Calculated properties

trigonal SnPb$_{8}$Si$_{3}$ in P3m1 / PBEsol / volume 31.3 Å^3/atom
hexagonal CrRu$_{5}$ in P$\bar{6}$2m / r2SCAN / D$_{calc}$ 11.67 g/cm3 / mean nearest-neighbour distance 2.614 angstrom / unit-cell edge length a 4.657 angstrom / lattice parameter c 4.224 angstrom / mean Ru-site bond distance (CN = 12) 2.656 angstrom
monoclinic La$_{8}$Cu$_{2}$Ag in C2/m / MS-B86bl / D(E) averaged from about 0.4 eV below to about 0.4 eV above E$_{F}$ 1.068 states/eV per atom
tetragonal Cu$_{2}$SiTe$_{4}$ in I$\bar{4}$2m / MACE-MPA-0 (machine-learned potential) / lowest zone-center optical phonon frequency (negative if imaginary) 50.86 cm^-1
tetragonal Cs$_{2}$SnClBr$_{5}$ in I4mm / rev-vdW-DF2 (remark: doubtful) / hole eff. mass (directional harmonic avg.) 1.086 m₀
rhombohedral NbVRu$_{3}$Si$_{2}$ in R3m / PET-OMAD-S (machine-learned potential) / bulk modulus 228 GPa
rhombohedral MgAg$_{4}$As$_{2}$ in R$\bar{3}$m / PET-OMat-S (machine-learned potential) / elastic stiffness coefficient c$_{11}$ 92.19 GPa / elastic stiffness coefficient c$_{12}$ 92.34 GPa / elastic stiffness coefficient c$_{13}$ 48.76 GPa / elastic stiffness coefficient c$_{33}$ 76.32 GPa / elastic stiffness coefficient c$_{44}$ 5.62 GPa
monoclinic In$_{5}$AlP$_{4}$Sb$_{2}$ in Pm / PET-OMAD-S (machine-learned potential) / volume 27.4 Å^3/atom
monoclinic Ga$_{2}$Al$_{2}$P$_{3}$Sb in Cm / HSE06 / ΔH$_{f}$ -0.49 eV/atom
Sc2SSe2 in R3m / SevenNet-l3i5+D3(BJ) (machine-learned potential) / volume 22.6 Å^3/atom
tetragonal NdIrSb in I4$_{1}$md / PBEsol / D(E) averaged from about 0.2 eV below to about 0.2 eV above E$_{F}$ 2.063 states/eV per atom / spin polarization near the Fermi level 78.15 % / maximum spin magnetic moment on a single atom 2.995 μ_B
orthorhombic Mn$_{3}$CdO$_{4}$ in Pmmm / HSE06 (remark: not the ground state) / magnetic moment per atom 1.87 μ_B/atom
orthorhombic BaRu$_{2}$Ga$_{5}$ in Immm / N12 / computed E$_{gap}$ 0.00 eV
tetragonal Pt$_{5}$NiSnSi$_{2}$ in I$\bar{4}$m2 / vdW-DF2 / D(E) averaged from about 0.2 eV below to about 0.2 eV above E$_{F}$ 0.319 states/eV per atom
monoclinic Mg$_{8}$TiSi$_{3}$O$_{16}$ in Pm / HSE06 / computed E$_{g}$^dir 6.467 eV / median ħω of optical transitions 13.52 eV
tetragonal AgCu$_{2}$BiF$_{8}$ in I$\bar{4}$, under uniaxial strain of -1.2% in the [110] direction / r2SCAN / lattice parameter c 10.34 angstrom / D$_{calc}$ 6.190 g/cm3 / mean nearest-neighbour distance 1.979 angstrom / shortest Cu–neighbor distance in the first coordination shell 1.903 angstrom / longest Cu bond length in the first coordination shell 1.911 angstrom / mean ε$_{trans}$ 0.527 %
SrFeSn3 in I4mm / PBEsol / D(E) averaged from about 0.2 eV below to about 0.2 eV above E$_{F}$ 0.704 states/eV per atom / spin polarization near the Fermi level -46.50 % / maximum spin magnetic moment on a single atom 1.421 μ_B
rhombohedral Sb$_{4}$SSe$_{3}$Te$_{2}$ in R3m / vdW-DF-cx / electron effective mass 0.21 m₀
monoclinic Cs$_{2}$H$_{2}$Te in C2/c / GW (G0W0@r²SCAN) / computed E$_{g}$^dir 4.529 eV
Rb2TlTb3S6 in C2/m, at 1 GPa / HSE06 / maximum spin magnetic moment on a single atom 5.986 μ_B
tetragonal TaPt$_{6}$Sb in P4/mmm / WC / D(E) averaged from about 0.2 eV below to about 0.2 eV above E$_{F}$ 0.742 states/eV per atom
orthorhombic Mn$_{2}$NiAu$_{3}$ in Cmmm / PET-OMat-S (machine-learned potential) / θ$_{D}$ from elastic constants 234.7 K
W5Mo3 in P4/mmm / PBEsol / elastic stiffness coefficient c$_{44}$ 137.3 GPa / ν (Hill average) 0.291 / longitudinal sound velocity v$_{l}$ (polycrystalline) 5.609 km/s / transverse wave speed c$_{T}$ in a polycrystalline solid 3.046 km/s / θ$_{D}$ from elastic constants 405.3 K
trigonal Pb$_{5}$CdSeTe$_{5}$ in P3m1, -1.6% equibiaxial strain in (0001) / HSE06 / electron effective mass 0.20 m₀
Co4NiAl3 in P4mm / PET-OMat-S (machine-learned potential) / volume 12.0 Å^3/atom
Ruddlesden-Popper Ba$_{2}$ZrO$_{4}$, [001]–[100] shear strain: +3% / HSE06 (remark: doubtful) / hole eff. mass (directional harmonic avg.) 1.492 m₀
monoclinic cupric sulfide in C2/m / PBEsol+DMFT / max. long-lived d moment (PM state) 0.023 μ_B / highest instantaneous on-site magnetic moment of the d electrons 0.546 μ_B / mass enhancement m*/m 1.021
tetragonal CrPt$_{5}$ in P4/mmm, -0.5% equibiaxial strain in (001) / WC / magnetic moment per atom 0.07 μ_B/atom
Pu3Al in P4mm, +2.4% biaxial strain in the (001) plane / GAM / magnetic moment per atom 0.00 μ_B/atom
hexagonal MgAg$_{5}$ in P$\bar{6}$2m / LDA (remark: doubtful: it includes the strain energy of another functional's geometry) / ΔH$_{f}$ -0.10 eV/atom
rhombohedral Cu$_{2}$Cr$_{3}$VS$_{8}$ in R$\bar{3}$m / PBEsol / transverse wave speed c$_{T}$ in a polycrystalline solid 2.911 km/s / θ$_{D}$ from elastic constants 384.3 K
rhombohedral Sr$_{3}$CdPtO$_{6}$ in R$\bar{3}$c / PBEsol / ΔH$_{f}$ -2.07 eV/atom